Calculated properties

the aqueous reaction H2O2 + Ga(OH)2(NHGaF2(H2O))(H2O) → GaF2(OOH)(H2O) + Ga(OH)2(NH2)(H2O), undissociated molecules at 1 mol/L in pure water, no explicit solvent by ωB97M-V/SMD//B3LYP-D4 (remark: checked against only a few measurements) => Gibbs energy of reaction at 25 °C 13.2 kJ/mol, electronic energy of reaction 28.9 kJ/mol
the aqueous reaction H2O + GeF(OH)2(GeH3) → GeH4 + GeF(OH)3, undissociated molecules at 1 mol/L in pure water, no explicit solvent by ωB97M-V/SMD//B3LYP-D4 (remark: checked against only a few measurements) => Gibbs energy of reaction at 25 °C -0.4 kJ/mol, electronic energy of reaction 19.2 kJ/mol
formation of ScF<sub>2</sub>(OOH)(H<sub>2</sub>O) and Sc(OH)<sub>3</sub>(H<sub>2</sub>O) from H<sub>2</sub>O<sub>2</sub> and Sc(OH)<sub>2</sub>(OScF<sub>2</sub>(H<sub>2</sub>O))(H<sub>2</sub>O) in aqueous solution, un-ionized molecules at 1 M in pure water, without explicit solvation by LC-ωPBE-D3(BJ)/SMD//B3LYP-D4 (remark: checked against only a few measurements) => Gibbs energy of reaction at 25 °C 27.8 kJ/mol
reaction of NH<sub>2</sub>OH with GeH(GeH<sub>3</sub>)<sub>3</sub> in water to give Ge(GeH<sub>3</sub>)<sub>3</sub>(ONH<sub>2</sub>) and H<sub>2</sub>, un-ionized molecules at 1 M in pure water, without explicit solvation by ωB97M-V/C-PCM//B3LYP-D4 (remark: checked against only a few measurements) => Gibbs energy of reaction at 25 °C 12.9 kJ/mol
reaction of HOCl with SiH<sub>2</sub>(OH)(SbH<sub>2</sub>) in water to give HCl and SiH<sub>2</sub>(OH)(OSbH<sub>2</sub>), un-ionized molecules at 1 M in pure water, without explicit solvation by DLPNO-CCSD(T)/CBS//B3LYP-D4 plus ωB97M-V/SMD solvation (remark: checked against only a few measurements) => Gibbs energy of reaction at 25 °C -342.2 kJ/mol
reaction of HF with GeF<sub>2</sub>(OH)(GeH<sub>3</sub>) in water to give GeH<sub>4</sub> and GeF<sub>3</sub>(OH), un-ionized molecules at 1 M in pure water, without explicit solvation by ωB97M-V/C-PCM//B3LYP-D4 (remark: checked against only a few measurements) => Gibbs energy of reaction at 25 °C 2.4 kJ/mol
aqueous reaction Si(OH)2(NHSiH3)(OP(O)(OH)2) + H2O2 → SiH3(NH2) + Si(OH)2(OOH)(OP(O)(OH)2), un-ionized molecules at 1 M in pure water, without explicit solvation by r²SCAN-D4/SMD//B3LYP-D4 (remark: checked against only a few measurements) => Gibbs energy of reaction at 25 °C -17.7 kJ/mol
reaction of HF with Si(OH)(GeH<sub>3</sub>)<sub>3</sub> in water to give SiF(GeH<sub>3</sub>)<sub>3</sub> and H<sub>2</sub>O, un-ionized molecules at 1 M in pure water, without explicit solvation by PBE0-D3(BJ)/SMD//B3LYP-D4 (remark: checked against only a few measurements; the continuum hydrates HF too weakly) => Gibbs energy of reaction at 25 °C -29.2 kJ/mol
the aqueous reaction HCl + In(OH)2(OInCl2(H2O))(H2O) → InCl3(H2O) + In(OH)3(H2O), undissociated molecules at 1 mol/L in pure water, no explicit solvent by ωB97M-V/C-PCM//B3LYP-D4 (remark: checked against only a few measurements) => Gibbs energy of reaction at 25 °C -34.4 kJ/mol
reaction of SiF<sub>3</sub>(NHBH<sub>2</sub>) with H<sub>2</sub>O in water to give BH<sub>2</sub>(NH<sub>2</sub>) and SiF<sub>3</sub>(OH), un-ionized molecules at 1 M in pure water, without explicit solvation by PBE0-D3(BJ)/SMD//B3LYP-D4 (remark: checked against only a few measurements) => Gibbs energy of reaction at 25 °C -54.1 kJ/mol
aqueous reaction H3PO4 + Zn(OH)(SeH)(H2O)2 → Zn(OH)(OP(O)(OH)2)(H2O)2 + SeH2, un-ionized molecules at 1 M in pure water, without explicit solvation by ωB97M-V/C-PCM//B3LYP-D4 (remark: checked against only a few measurements) => Gibbs energy of reaction at 25 °C 11.9 kJ/mol
reaction of H<sub>2</sub>O with Si(OH)<sub>3</sub>(SiH<sub>2</sub>PH<sub>2</sub>) in water to give Si(OH)<sub>4</sub> and SiH<sub>3</sub>(PH<sub>2</sub>), un-ionized molecules at 1 M in pure water, without explicit solvation by DLPNO-CCSD(T)/CBS//B3LYP-D4 plus ωB97M-V/SMD solvation (remark: checked against only a few measurements) => Gibbs energy of reaction at 25 °C -123.5 kJ/mol
formation of Sc(OH)<sub>2</sub>(NH<sub>2</sub>)(H<sub>2</sub>O) and ScF<sub>2</sub>Cl(H<sub>2</sub>O) from HCl and Sc(OH)<sub>2</sub>(NHScF<sub>2</sub>(H<sub>2</sub>O))(H<sub>2</sub>O) in aqueous solution, un-ionized molecules at 1 M in pure water, without explicit solvation by PBE0-D3(BJ)/SMD//B3LYP-D4 (remark: checked against only a few measurements) => Gibbs energy of reaction at 25 °C -103.9 kJ/mol
aq. reaction forming SiF<sub>3</sub>(OH) plus Ga(OH)<sub>3</sub>(H<sub>2</sub>O) from H<sub>2</sub>O plus SiF<sub>3</sub>(OGa(OH)<sub>2</sub>(H<sub>2</sub>O)), un-ionized molecules at 1 M in pure water, without explicit solvation by ωB97M-V/SMD//B3LYP-D4 (remark: checked against only a few measurements) => Gibbs energy of reaction at 25 °C 21.0 kJ/mol, electronic energy of reaction 43.9 kJ/mol
reaction of H<sub>2</sub>O with Cd(OH)(SeH)(H<sub>2</sub>O)<sub>2</sub> in water to give Cd(OH)<sub>2</sub>(H<sub>2</sub>O)<sub>2</sub> and SeH<sub>2</sub>, un-ionized molecules at 1 M in pure water, without explicit solvation by LC-ωPBE-D3(BJ)/SMD//B3LYP-D4 (remark: checked against only a few measurements) => Gibbs energy of reaction at 25 °C 86.3 kJ/mol
aqueous reaction H2O2 + H10O7Si5 (SMILES O[Si]1(O)O[SiH2]O[SiH2]O[SiH2]O[SiH2]O1) → Si(OH)2(OOH)(OSiH2OSiH2OSiH2OSiH2OH), un-ionized molecules at 1 M in pure water, without explicit solvation by ωB97M-V/SMD//B3LYP-D4 (remark: checked against only a few measurements) => Gibbs energy of reaction at 25 °C 48.8 kJ/mol, electronic energy of reaction 3.1 kJ/mol